DFT results

At the r²SCAN level, Pd3Au3Sn2 [Pmm2, No. 25] (P = 12 GPa) shows a volume of 16.2 Å³/atom.
At the PBEsol level, PbSrHfNbO6 [F-43m] (-0.5% biaxial strain in the (001) plane) shows a volume of 13.3 Å³/atom.
At the PBEsol level, Pb2CoZnS4 [P4/mmm, No. 123] (P = 3 GPa) shows a volume of 22.7 Å³/atom.
At the PBEsol level, ordered In0.4Ga0.6As [C2, No. 5] (under uniaxial strain of -1.2% in the [100] direction) shows a volume of 24.6 Å³/atom.